DFT results

| Compound | Symmetry | Functional | Remark | Result |
|---|---|---|---|---|
| CaAu2In | P63/mmc | r2SCAN | - | formation enthalpy -0.68 eV/atom |
| Eu₂SrAsCl₃ | P4/mmm, #123 | r2SCAN+rVV10 | - | Eu magnetic moment 6.85 μB; As magnetic moment -0.08 μB |
| cesium hydrogen selenate | P2₁/c, #14 | r2SCAN | - | hole eff. mass (b direction) 13 m0; m* of holes at 6° from the c-axis 23 m0 |
| LaAu5 | F-43m | r2SCAN | - | formation enthalpy -0.53 eV/atom |
| CeKI₄ | C2/m, #12 | r2SCAN+rVV10 | - | m_e* along b 9.4 m0 |
| AuGdGe | P6₃mc, #186 | r2SCAN | - | computed bandgap 0.00 eV |
| K₄GeP₄S₁₂ | C2/c, #15 | r2SCAN+rVV10 | - | sulfur 3p occupation number per atom 4.6; mean energy of the filled sulfur 3p states measured from the valence band edge -2.13 eV |
| In₂AgTi | P4/mmm, #123 | r2SCAN | metallic, and in good metals electrons carry most of the heat | Pugh ratio (K/G) 2.32; longitudinal acoustic velocity 4.17 km/s; speed of sound (transverse waves) 2.18 km/s; Debye-averaged speed of sound 2.44 km/s; T_D 270 K; κ_min 0.66 W/mK |
| Rh₃Mg | Imm2, #44 | r2SCAN | - | spectral reflectance R(λ) at 450 nm 70 %; spectral reflectance R(λ) at 550 nm 71 %; spectral reflectance R(λ) at 633 nm 70 %; spectral reflectance R(λ) at 650 nm 70 % |
| Sc2TaAg | P4/mmm | r2SCAN | - | density of states at the Fermi energy including spin-orbit interaction 0.97 per eV per atom |
| ordered Rb₀.₅Na₀.₅AgSe | P-3m1, #164 | r2SCAN+rVV10 | - | rubidium 4p occupation number per atom 6.0; mean energy of the filled rubidium 4p states measured from the valence band edge -11.31 eV; silver 4d occupation number per atom 9.9; mean energy of the filled silver 4d states measured from the valence band edge -4.04 eV; selenium 4p occupation number per atom 5.1; mean energy of the filled selenium 4p states measured from the valence band edge -2.54 eV |
| RhNaP₂O₇ | P2₁, #4 | HSE06 | - | computed bandgap 3.52 eV |
| Sc₃CSb | Cmmm, #65 | r2SCAN | - | unscreened free-electron (Drude) plasma energy 2.69 eV; unscreened plasma energy (minimum over polarisation directions) 2.26 eV; ħω of the lowest plasmon 15.93 eV; percentage of solar radiation absorbed by an opaque slab 57 %; daylight transmittance of a 10 nm film 38 %; spectral width of the hyperbolic regime 0.00 eV |
| InPt₁₂Hf₃ | P4/mmm, #123 | r2SCAN | - | indium 5p occupation number per atom 2.1; In 5p-band center vs. E_F (occupied states) -4.74 eV |
| Ba2Ir2In | C2/c | r2SCAN | - | indium 5p occupation number per atom 2.4; In 5p-band center vs. E_F (occupied states) -2.35 eV |
| Sr2MgPt4Si3 | P-4m2 | r2SCAN | - | interband part of Im ε(ω) at a photon energy of 3 eV 7.8; interband part of Im ε(ω) at a photon energy of 5 eV 5.3 |